DFT results

| Compound | Case | Theory | Remark | Result |
|---|---|---|---|---|
| P42/nmc Hf₀.₅Zr₀.₅O₂ containing 3.12 cation% La, 3.12 cation% Sc and compensating vacancies on 1.56% of O sites | relaxed lattice parameters and positions (zero stress), one Hf₁₅Zr₁₅LaScO₆₃ SQS, no configurational averaging | r2SCAN+rVV10 | not checked against measurements; the tetragonal cell is distorted, and is tetragonal only on average | mean high-frequency relative permittivity 4.87 |
| gaseous ZrF3(NMe2)⁻ | doublet, anion of: (dimethylamido)trifluorozirconium | ωB97X-D3(BJ) | - | sum of Hirshfeld atomic spin populations over the dimethylamido ligand 0.05 |
| w-AlN:Sc with Sc at 41.7% of cation sites | (0001) thin film under +2% biaxial strain, one quasirandom Al₂₈Sc₂₀N₄₈ supercell, monodomain state | r2SCAN+rVV10 | not checked against measurements; functionals disagree widely | 33 component of the piezoelectric stress tensor e 3.93 C m⁻² |
| a free-standing (001) film of 6 cation layers cut from polar orthorhombic (Pca21) ZrO2 | polar axis c, 1×2 cell, with 2 × (OH⁻ added on the positive face and H⁺ added on the negative face), doped with 2 N for O and 1 O vacancy per 53 Å² cell, dopants in the outermost cation layer at the polarization's positive face | one-shot HSE06 on r2SCAN+rVV10 orbitals and geometries | not checked against measurements; includes a lasting rearrangement of the host; sensitive to the arrangement of H; the k-mesh can miss a band edge | ionization energy at the positive polar face 7.49 eV; ionization potential of the negatively polarized surface 5.98 eV; depth of the conduction band minimum below the vacuum level of the positive polar face 2.85 eV; electron affinity (EA) on the face with negative polarisation charge 1.33 eV; calculated band gap (counting any surface states) 4.7 eV |